formula & space group & case & functional & remark & total magnetic moment per cell [Bohr magnetons] & highest spin magnetic moment among all atomic sites [Bohr magnetons] \\
\hline
LaZnPO & P4/nmm & neutral missing oxygen atom (VO), -2.4% biaxial strain in the (001) plane of the ordered structure, 32-atom supercell & GGA-PBE & doubtful: the moment doesn't fit the electron count, so bands are partly filled on this k-mesh & 0.748 & 0.062 \\
MoVSTe₃ & P3m1 & neutral missing tellurium atom (Va(Te)) (site 2 of 3), 24-atom supercell & rVV10 & - & 0.040 & 0.014 \\
CdZn₃S₂Se₂ & P3m1 & neutral missing zinc atom (VZn) (site 1 of 3), 32-atom supercell & PW91 & doubtful & 0.374 & 0.116 \\
TiSiC₂ & Cm & nitrogen-for-carbon substitution (NC) (site 8 of 8), 1 out of 24 & DFT-LDA & - & 1 & 0.157 \\
Ba2ZrTiO6 & Cm & neutral O vacancy (next to 2 Zr), 30-atom cell & PBEsol+U & doubtful: the moment doesn't fit the electron count, so bands are partly filled on this k-mesh & 1.674 & 0.292 \\
strontium titanium oxide & P4/mmm & nitrogen-for-oxygen substitution (NO) (site 2 of 2), biaxial ε∥ = +1.5% on (001), doping level 1/18 & PBE+U & - & 1 & 0.662 \\
B₆P₅As & Cm & neutral missing phosphorus atom (VP) (site 4 of 5), 36-atom supercell & WC & doubtful & 0.042 & 0.002 \\
potassium tetrabromopalladate & P4/mmm & copper-for-palladium substitution (CuPd), 25% Cu substitution & PBE+U & - & 0.999 & 0.441 \\
β-copper gallium oxide & - & neutral missing gallium atom (VGa), 32-atom supercell & r²SCAN & - & 3 & 0.393 \\
lithium aluminum disulfide & P3m1 & tin-for-aluminum substitution (SnAl), 1 out of 9 & PBE+D3(BJ) & doubtful: the moment doesn't fit the electron count, so bands are partly filled on this k-mesh & 0.750 & 0.243 \\
HfZrSi₂O₈ & I4̄m2 & gallium-for-silicon substitution (GaSi) (site 2 of 2), 16.7% Ga substitution & GGA-PBEsol & doubtful: the moment doesn't fit the electron count, so bands are partly filled on this k-mesh & 0.768 & 0.075 \\
SiGe & P3̄m1 & neutral missing germanium atom (VGe) (next to 1 Ge and 3 Si), 32-atom simulation cell, -1.2% equibiaxial strain parallel to (0001) & optB88-vdW & doubtful & 0.148 & 0.009 \\